LDA predicts that a neutral vacant rhodium site in layered LiRhO$_2$ (28 atoms per supercell, pure elements as reference) (remark: doubtful: it includes the strain energy of another functional's geometry) has an energy of formation of 0.76 eV.
r²SCAN predicts that a neutral vacant bismuth site (7-fold site) in graţianite (MnBi$_2$S$_4$) (28 atoms per supercell, pure elements as reference) (remark: not the ground state) has an energy of formation of 2.48 eV.
LDA gives a neutral As vacancy in ScAsSe in I4/mmm (30-atom cell, from the pure elements) (remark: doubtful: it includes the strain energy of another functional's geometry) an energy of formation of 1.02 eV.
PET-MAD-S 1.6 (machine-learned potential) gives a neutral C vacancy (next to 3 Mo and 1 Si) in MoSi2C3 in P63mc (48-atom cell, from the pure elements) an energy of formation of 0.70 eV.